Calculated properties

| compound | case | functional | remark | net growth per cycle (GPC) of Ru at 200 °C [atoms/nm²] | net growth per cycle (GPC) of Ru at 300 °C [atoms/nm²] | net growth per cycle (GPC) of Ru at 400 °C [atoms/nm²] |
|---|---|---|---|---|---|---|
| thermal atomic layer deposition of Ru on Ru(10-11) from Ru(Me-amd)2(CO)2 and HCOOH, with the metal precursor dosed first | doses: 10 Pa for 2 s then 100 Pa for 10 s, with 5 s purges, Me-amd: N,N'-dimethylacetamidinate | a mean-field microkinetic model on RPBE//rev-vdW-DF2 (worse than guessing on published processes) | this model missed its lab check; the precursor already loosens a ligand as it lands; the model has no sink for the precursor's carbon, so any that stays limits growth; no growth of Ru; that may be false, as this functional puts deposition too far uphill | 0.00 | 0.00 | 0.029 |